Formula  Space group  System  Functional  Remark  Result
strontium tin oxide (Sr₂SnO₄)  Cmce  antimony on the tin site, in the growth that favours it most  r2SCAN with HSE06 band edges  further charges may be stable  defect formation energy at the valence band maximum (q = +1) -3.13 eV; defect formation energy at the valence band maximum (q = -1) 5.61 eV
Ba3Sc4O9  R-3m  Sc on Ba's site, site 6c at 0 0 0.42, in the growth that favours it most  r2SCAN with HSE06 band edges  -  defect formation energy at the valence band maximum (q = +1) -2.48 eV; defect formation energy at the valence band maximum (q = 0) 1.51 eV; defect formation energy at the valence band maximum (q = -1) 6.10 eV
zinc-blende InAs  F-43m  P on In's site, in the growth that favours it most  r2SCAN+rVV10 with HSE06 band edges  further charges may be stable  defect formation energy at the valence band maximum (q = +2) 0.84 eV; defect formation energy at the valence band maximum (q = +1) 1.21 eV
Tl3Cu3Ta2S8  C2  Eu on Cu's site, site 4c at 0.13 0.25 0.68, in the growth that favours it most  r2SCAN+rVV10 with HSE06 band edges  -  defect formation energy at the valence band maximum (q = +1) 0.54 eV; defect formation energy at the valence band maximum (q = 0) 2.85 eV; defect formation energy at the valence band maximum (q = -1) 5.63 eV